Simulation summary

[r2SCAN+rVV10] AgBSe2 (space group P-1, No. 2), freestanding sheet, 1L: IP = 5.8 eV
[optB88-vdW] CsAuSe2S (space group C2/c, No. 15), (001)-oriented surface, thickness t = 10.6 Å: IP = 5.0 eV
[DFT-r2SCAN] CaTlI3, substitutional Hg impurity at the Tl site (HgTl) in a sheet, 1 out of 6 (remark: doubtful): IP = 5.5 eV
[DFT-r2SCAN] ZnHfN2 (space group P3m1, No. 156), (11-20)-oriented surface, thickness t = 6.5 Å: IP = 4.6 eV
[DFT (LDA)] PbMnBr4 (space group P2/m), sheet, 3 layers: IP = 6.2 eV
[DFT-PBEsol] RbKMnF6 (space group F-43m, No. 216), (110)-oriented surface, thickness t = 8.8 Å: IP = 7.1 eV
[PBEsol+D3(BJ)] ordered CdSe0.5Te0.5 (space group P4/nmm, No. 129), (100)-oriented surface, thickness t = 8.3 Å: IP = 4.8 eV
[DFT-PBEsol] ordered AlP0.25As0.25Sb0.5 (space group Cm, No. 8), (010)-oriented surface, thickness t = 6.2 Å: IP = 5.2 eV